First-principles data

(10-14)-oriented CaPbTe2 surface (R-3m, no. 166); r2SCAN meta-GGA; valence band maximum below the vacuum level 4.66 eV
Al2SiTe (I-42d), (110) surface; r2SCAN meta-GGA; valence band maximum below the vacuum level 5.14 eV
(010)-oriented Cu2CdGeSe2S2 surface (Pmn21, no. 31); r2SCAN meta-GGA; valence band maximum below the vacuum level 5.15 eV
(30-1)-oriented PrY3S6 surface (P21/m, no. 11); r2SCAN+rVV10 (remark: 4f levels left out); valence band maximum below the vacuum level 6.29 eV
RbSc(SO4)2 (P-3m1), (0001) surface; r2SCAN+rVV10; valence band maximum below the vacuum level 6.06 eV
(110)-oriented CsCuO surface (Cmcm, no. 63); r2SCAN meta-GGA; valence band maximum below the vacuum level 1.59 eV
(221)-oriented Sc2Ti2O7 surface (C2/c, no. 15); r2SCAN meta-GGA; valence band maximum below the vacuum level 6.89 eV
(31-1)-oriented Ca2Mn3O8 surface (C2/m, no. 12); r2SCAN+U; valence band maximum below the vacuum level 5.88 eV
(010)-oriented SiS surface (Cmc21, no. 36); r2SCAN+rVV10; valence band maximum below the vacuum level 5.19 eV
orpiment (As2S3) (P21/c), (010) surface; r2SCAN+rVV10; valence band maximum below the vacuum level 6.03 eV
(010)-oriented Sr2RuTaO6 surface (P21/c, no. 14); r2SCAN meta-GGA; valence band maximum below the vacuum level 4.43 eV
(001)-oriented Cu2CdSiSe4 surface (I-42m, no. 121); r2SCAN+rVV10; valence band maximum below the vacuum level 4.99 eV